At the rev-vdW-DF2 level, ring fragment cyclo[C(CH3)(SiCl)CHCHCHCH] on Si-terminated ZrSi2(021), axes c < a < b shows a d(C–Si) in the adsorbate of 1.98 Å and a d(Si–Cl) in the adsorbate of 2.14 Å.
At the rev-vdW-DF2 level, cyclo[C(CH2CH3)(SiI)CHCHCHCH] on the Ni/Si-terminated NiSi (010) facet (axis convention b < a < c) (remark: some starts fell apart, so it may be short-lived) shows a d(C–Si) in the adsorbate of 1.99 Å and a d(Si–I) in the adsorbate of 2.74 Å.